Simulation summary

| Crystal | Space group | System | Method | Remark | Result |
|---|---|---|---|---|---|
| orthorhombic Sr2(CN2)F2 | Cmce, No. 64 | (311) facet | band alignment in G0W0 (on r²SCAN's bands) | - | IP (G0W0, most stable surface) 5.99 eV; EA (G0W0, most stable surface) -0.42 eV |
| cubic caesium borohydride | F-43m, No. 216 | (100) facet | band alignment in G0W0 (on r²SCAN's bands) | - | IP (G0W0, most stable surface) 9.13 eV; EA (G0W0, most stable surface) 0.16 eV |
| monoclinic Na4(BH4)3Br | P2/c, No. 13 | (100) facet | band alignment in G0W0 (on r²SCAN's bands) | - | IP (G0W0, most stable surface) 9.04 eV; EA (G0W0, most stable surface) -0.10 eV |
| rhombohedral yttrium scandium nitride (YScN2) | R-3m, No. 166 | (10-14) facet | band alignment in G0W0 (on r²SCAN's bands) | - | IP (G0W0, most stable surface) 4.13 eV; electron affinity χ at the G_0W_0 level 3.11 eV |
| hexagonal rubidium perchlorate | P63mc, No. 186 | (10-10) facet | band alignment in G0W0 (on r²SCAN's bands) | the crystal distorts in a learned potential | IP (G0W0, most stable surface) 10.15 eV; EA (G0W0, most stable surface) 0.09 eV |
| orthorhombic Ba6Al2TeO12 | Fmmm, No. 69 | (001) facet | band alignment in G0W0 (on r²SCAN's bands) | - | IP (G0W0, most stable surface) 4.28 eV; electron affinity χ at the G_0W_0 level -0.45 eV |
| orthorhombic ordered SiSe1.5S0.5 | I212121, No. 24 | (110) facet | band alignment in G0W0 (on r²SCAN's bands) | from the mean of two faces 0.3 eV apart | IP (G0W0, most stable surface) 7.19 eV; electron affinity χ at the G_0W_0 level 4.03 eV |
| rhombohedral K6MgTa2(PO4)6 | R-3, No. 148 | (0001) facet | band alignment in G0W0 (on r²SCAN's bands) | - | IP (G0W0, most stable surface) 7.52 eV; EA (G0W0, most stable surface) 0.51 eV |
| orthorhombic HgGaS2Cl | Pca21, No. 29 | (010) facet | band alignment in G0W0 (on r²SCAN's bands) | - | IP (G0W0, most stable surface) 8.66 eV; electron affinity χ at the G_0W_0 level 5.51 eV |
| tetragonal BeCN2 | I-42d, No. 122 | (110) facet | G0W0@r²SCAN, with the vacuum from r²SCAN | - | IP (G0W0, most stable surface) 8.64 eV; EA (G0W0, most stable surface) 1.37 eV |
| tetragonal Ba2(PO4)I | I4/mcm, No. 140 | (112) facet | band alignment in G0W0 (on r²SCAN's bands) | the crystal distorts in a learned potential | IP (G0W0, most stable surface) 7.77 eV; EA (G0W0, most stable surface) 2.10 eV |
| monoclinic ordered Ba0.75Sr0.25O2 | P2/c, No. 13 | (100) facet | band alignment in G0W0 (on r²SCAN's bands) | - | IP (G0W0, most stable surface) 6.21 eV; EA (G0W0, most stable surface) 1.23 eV |
| Li2(NH3)Te | C2/m | (001) surface | band alignment in G0W0 (on r²SCAN's bands) | - | IP (G0W0, most stable surface) 3.77 eV; electron affinity χ at the G_0W_0 level -0.38 eV |
| cubic rubidium yttrium fluoride (RbY3F10) | Fm-3m, No. 225 | (111) facet | band alignment in G0W0 (on r²SCAN's bands) | - | IP (G0W0, most stable surface) 11.31 eV; EA (G0W0, most stable surface) 0.05 eV |
| trigonal potassium molybdenum sulfide (K2Mo3S13) | P31m, No. 157 | (10-10) facet | band alignment in G0W0 (on r²SCAN's bands) | a learned potential puts a cut that couldn't be used 0.07 J/m² lower | IP (G0W0, most stable surface) 5.93 eV; electron affinity χ at the G_0W_0 level 3.16 eV |
| rhombohedral AlSbO3 | R-3, No. 148 | (0001) facet | band alignment in G0W0 (on r²SCAN's bands) | - | IP (G0W0, most stable surface) 6.58 eV; electron affinity χ at the G_0W_0 level 1.59 eV |
| K2CaSnO4 | Pbcm | (001) surface | band alignment in G0W0 (on r²SCAN's bands) | about 3.9 eV more on a face of like energy | IP (G0W0, most stable surface) 2.86 eV; electron affinity χ at the G_0W_0 level -2.33 eV |
| hexagonal beryllium nitride | P63/mmc, No. 194 | (10-10) facet | band alignment in G0W0 (on r²SCAN's bands) | - | IP (G0W0, most stable surface) 6.56 eV; EA (G0W0, most stable surface) 1.10 eV |
| Bi6TeO12 | R-3 | (11-20) surface | band alignment in G0W0 (on r²SCAN's bands) | - | IP (G0W0, most stable surface) 5.91 eV; electron affinity χ at the G_0W_0 level 2.09 eV |
| orthorhombic magnesium tungsten nitride (Mg3WN4) | Pmc21, No. 26 | (110) facet | band alignment in G0W0 (on r²SCAN's bands) | - | IP (G0W0, most stable surface) 5.80 eV; electron affinity χ at the G_0W_0 level 0.76 eV |
| monoclinic potassium amide | P21/m, No. 11 | (001) facet | band alignment in G0W0 (on r²SCAN's bands) | about 1.0 eV less on a face of like energy | IP (G0W0, most stable surface) 5.76 eV; electron affinity χ at the G_0W_0 level 0.70 eV |
| CsLiBa2La4NF15 | Cmmm | (001) surface | band alignment in G0W0 (on r²SCAN's bands) | - | IP (G0W0, most stable surface) 3.36 eV; electron affinity χ at the G_0W_0 level -2.36 eV |
| monoclinic barium bismuth oxide (Ba2Bi2O5) | P21/c, No. 14 | (100) facet | band alignment in G0W0 (on r²SCAN's bands) | - | IP (G0W0, most stable surface) 5.79 eV; electron affinity χ at the G_0W_0 level 2.58 eV |
| cubic barium lanthanum oxide (BaLa2O4) | Fd-3m, No. 227 | (100) facet | G0W0@r²SCAN, with the vacuum from r²SCAN | - | IP (G0W0, most stable surface) 5.16 eV; electron affinity χ at the G_0W_0 level -0.05 eV |
| monoclinic ordered RbNa0.25Li0.75O | Cm, No. 8 | (010) facet | band alignment in G0W0 (on r²SCAN's bands) | - | IP (G0W0, most stable surface) 2.97 eV; electron affinity χ at the G_0W_0 level -1.59 eV |
| KYO2 | R-3m | (10-14) surface | band alignment in G0W0 (on r²SCAN's bands) | - | IP (G0W0, most stable surface) 5.77 eV; electron affinity χ at the G_0W_0 level -0.78 eV |
| Rb3MgScHfO6 | P-6c2 | (0001) surface | band alignment in G0W0 (on r²SCAN's bands) | - | IP (G0W0, most stable surface) 2.70 eV; electron affinity χ at the G_0W_0 level -3.79 eV |
| orthorhombic KAl2O2N | Amm2, No. 38 | (100) facet | band alignment in G0W0 (on r²SCAN's bands) | - | IP (G0W0, most stable surface) 6.52 eV; electron affinity χ at the G_0W_0 level 0.22 eV |
| NaGaTi2O6 | Cmcm | (010) surface | band alignment in G0W0 (on r²SCAN's bands) | - | IP (G0W0, most stable surface) 6.82 eV; EA (G0W0, most stable surface) 1.43 eV |
| orthorhombic Ba3Sn2(BO3)3Br | C2221, No. 20 | (110) facet | band alignment in G0W0 (on r²SCAN's bands) | - | IP (G0W0, most stable surface) 6.73 eV; electron affinity χ at the G_0W_0 level 2.07 eV |
| CHS3 | P21 | (001) surface | band alignment in G0W0 (on r²SCAN's bands) | - | IP (G0W0, most stable surface) 6.29 eV; electron affinity χ at the G_0W_0 level 3.27 eV |
| SrLaO(OH)Se | R-3m | (0001) surface | band alignment in G0W0 (on r²SCAN's bands) | - | IP (G0W0, most stable surface) 3.78 eV; electron affinity χ at the G_0W_0 level -0.11 eV |